According to rev-vdW-DF2, H_Ir in the outermost atomic layer of Ir(100) (H at the side of the vacancy, vacancy formation included) (remark: the real surface reconstructs, unlike this one; metastable, as the impurity lies lower away from the site) has a height of H above the clean surface's top atoms of -0.51 Å, a displacement of H from the lattice site of 1.14 Å, a distance from H to the nearest Ir of 1.89 Å, a Bader charge of H of -0.06 e and a largest displacement of a host atom of 0.11 Å.

According to rev-vdW-DF2, the TS for inward diffusion of H at Ru(10-11) (H areal density 1.5 × 10¹⁴ cm⁻², lowest-energy subsurface site no deeper than 2.15 Å ↔ lowest-energy site at 2.15–4.3 Å depth) has a height of H above the clean surface's top atoms of -2.64 Å, a distance from H to the nearest Ru of 1.67 Å and a Bader charge of H of -0.19 e.

According to rev-vdW-DF2, a ferromagnetic Ni(111) slab with one H-for-Ni substitution 2.0 Å below the surface (H at the side of the vacancy, vacancy formation included) has a height of H above the clean surface's top atoms of -0.84 Å, a displacement of H from the lattice site of 1.15 Å, a distance from H to the nearest Ni of 1.65 Å, a Bader charge of H of -0.14 e, a change in the slab's magnetic moment of -1.0 μB and a largest displacement of a host atom of 0.04 Å.